compound, symmetry, case, theory, result
Os₂Sb, P2₁/m, non-spin-polarized, r²SCAN, ΔH_f 0.29 eV atom⁻¹
Mo₃C₂, P3̄m1, -, r²SCAN, average volume per atom 11.6 Å³/atom
Mg₇Mn₅V₄O₁₆, P4̄m2, -, r2SCAN+U, maximum on-site magnetic moment 4.20 μB; saturation magnetic polarisation J_s 0.47 T; energy advantage of parallel spin alignment over the best alternative arrangement -125 meV per magnetic atom
SrCa2Fe2O5Cl2, I4/mmm, -, r²SCAN, computed E_g 1.75 eV
MnFe₂NiAl₂, Amm2, -, GGA-PBEsol, calculated density 6.81 g/cm^3; density of states at the Fermi energy 1.18 per eV per atom
AuF₃, P1̄, non-spin-polarized, r2SCAN+rVV10, computed E_g^dir 2.16 eV
Mn₃FeB₁₆, P2/m, -, r²SCAN, modulus of rigidity 236 GPa; elastic modulus 553 GPa
InCr₂BS₆, P2₁/m, -, r2SCAN+rVV10, average volume per atom 19.0 Å³/atom
VCrMn4Co6B6, Amm2, (120) surface, r²SCAN, surface energy σ 2.93 J m⁻²
Y₄GaN₅, P2₁/c, -, r²SCAN, magnetic moment 0.00 μB/atom
Zr₆MnRu₃Al₂O₂, Imm2, -, r²SCAN, calculated density 7.49 g/cm^3; energy relative to competing phases 16 meV/atom; energy of cohesion 6.21 eV atom⁻¹; density of states at the Fermi energy 0.62 per eV per atom
Ga₂V₂S₅, P3̄m1, start: r²SCAN, spin-polarised G0W0 from r2SCAN (with r2SCAN+U's spin-orbit coupling added), "QP gap E_g (G0W0/r2SCAN, with spin-orbit interaction) 0.80 eV; exchange splitting of the conduction band edge from G0W0 on top of r2SCAN including spin-orbit coupling 0.00 eV; energy of the lowest unoccupied d level above the conduction band minimum (G0W0 on r2SCAN, with SOC) 1.31 eV"
Cr2Ru2O11, R-3c, -, r2SCAN+U+rVV10, computed E_g^dir 1.02 eV
AuZn₂, I4/mmm, -, "the learned potential PET-MAD, at its own relaxed structure and not DFT's", volume V after geometry optimisation with a machine-learned force field 15.32 Å³/atom; ML-potential energy of formation for structures optimised with the same potential -0.194 eV atom⁻¹; machine-learned force field energy above the hull of competing phases at MLFF-optimised geometries 16 meV/atom
AlAsF₆, R3̄, -, r2SCAN+rVV10, calculated density 3.80 g/cm^3; energy relative to competing phases 181 meV/atom; energy of cohesion 4.44 eV atom⁻¹
Zr₂SnSe₅, P3m1, -, r2SCAN+rVV10, magnetic moment 0.00 μB/atom
BaMoO3F2, P-1, -, "G0W0 from r2SCAN, before the exciton", "computed E_g (G0W0, no excitonic correction) 6.88 eV"
InTaF₈, P2₁/c, -, r2SCAN+rVV10, average volume per atom 15.7 Å³/atom
La₂BeO₄, I4̄2d, -, r²SCAN, magnetic moment 0.00 μB/atom
Sr₃Zr₂O₇, I4/mmm, -, the RPA on formation and cohesion (on r2SCAN's orbitals), cohesive energy in the random-phase approximation 6.26 eV atom⁻¹
Sc₆Ir₂B, P6̄2m, -, r²SCAN, average volume per atom 18.6 Å³/atom
NaFeCO₄, Pbcn, -, "the learned potential PET-OMATPES, at its own relaxed structure and not DFT's", volume V after geometry optimisation with a machine-learned force field 11.45 Å³/atom; ML-potential energy of formation for structures optimised with the same potential -1.523 eV atom⁻¹; machine-learned force field energy above the hull of competing phases at MLFF-optimised geometries 145 meV/atom
NiInC, P1̄, -, r²SCAN, calculated density 6.84 g/cm^3; energy relative to competing phases 96 meV/atom; energy of cohesion 4.94 eV atom⁻¹; density of states at the Fermi energy 0.38 per eV per atom
Cu3Ge, P63/mmc, -, r²SCAN, magnetic moment 0.00 μB/atom